Calculated properties

[ωB97X-D3(BJ)] gaseous SbClBr2⁻, doublet, anion of: dibromochloroantimony: distance between the antimony and chlorine atoms = 2.364 Å, antimony–bromine distance (centre to ligand) = 2.733 Å, bond angle ∠(Br–Sb–Br) = 179 degrees, Br–Sb–Cl interatomic angle = 91 degrees
[r²SCAN ΔSCF] amorphous phase of In-Ga-Zn-O with 5:1:6 cation stoichiometry, O atom (neighbours Zn at 1.98 Å (which has 5 O), Zn at 1.99 Å (5 O), Zn at 2.00 Å (5 O), In at 2.12 Å (5 O)), quenched sample no. 4, free of defects (remark: not checked against measurements; a learned potential made the glass): ΔE_B(O 1s) with respect to the pristine-film O average = 0.12 eV
[DFT-r2SCAN] Heusler Cu2ZrAl (space group Fm-3m) (remark: not checked against measurements): ρλ at constant λ = 12.3 ×10⁻¹⁶ Ω m²
[optB88-vdW//r²SCAN+rVV10] pristine (100) surface of TiN, reaction Ru(tmm)(CO)3 → Ru(tmm)(CO)2* + CO* (Ru(tmm)(CO)3 = tricarbonyl(trimethylenemethane)ruthenium) at a full inhibitor layer of ethanol (bound by EtOH → C2H5O* + ½ H2; 6.7 per nm²), 1.78 nm² periodic slab model (remark: not checked against measurements): ΔE_TS (vs. separated reactants) = 1.84 eV, change in transition-state energy due to the inhibitor (inhibited − uninhibited, most favorable site on each) = 2.41 eV, ΔE_r for forming the adsorbed products from the non-interacting reactants = 0.76 eV